Q: What does r2SCAN meta-GGA give for W2ZnS4 (space group Fd-3m, cubic)?
A: The volume is 17.8 Å³/atom.

Q: What does DFT-LDA give for BaRh3Sn2 (space group P6/mmm) (remark: doubtful: the k-mesh, or the interpolation on it, may be too coarse)?
A: The density of states within about 0.2 eV of the Fermi level is 0.330 states/eV per atom.

Task: estimate the PET-OMat-S (machine-learned potential) result for YAlO3 (space group Pmc21, orthorhombic) (remark: without LO-TO splitting).
Answer: highest zone-center phonon frequency 773 cm-1

Task: estimate the r2SCAN+SOC result for Mn2Ge (space group P63/mmc, hexagonal) (-1% biaxial strain in the (0001) plane).
Answer: density of states within about 0.2 eV of the Fermi level 0.447 states/eV per atom, largest spin moment on one atom 3.359 μB and largest orbital moment on one atom, in size 0.014 μB

Q: What does DFT (PBEsol) give for Sn7Si (space group R3m) (+1.5% biaxial strain in the (11-20) plane, other dimensions held)?
A: The density of states within about 0.2 eV of the Fermi level is 0.091 states/eV per atom, the energy relative to the unstrained cell is 4.742 meV/atom and the mean in-plane stress, positive in tension is 1.477 GPa.

Q: What does HSE06 hybrid DFT give for Sn2Si3 (space group Cm) (on the lattice of Ge2Si3)?
A: The computed band gap is 0.00 eV.

Q: What does WC give for In4Sn2TeS (space group I-4, tetragonal) (remark: doubtful: it includes the strain energy of another functional's geometry)?
A: The formation energy is -0.13 eV/atom.

Task: estimate the HSE06 hybrid DFT result for SiPtO4 (space group I41md, tetragonal).
Answer: density 8.585 g/cm³, mean distance to the nearest neighbour 1.792 Å, lattice constant a 6.187 Å, lattice constant c 5.803 Å and mean distance from the Si site to its 6 nearest neighbours 1.809 Å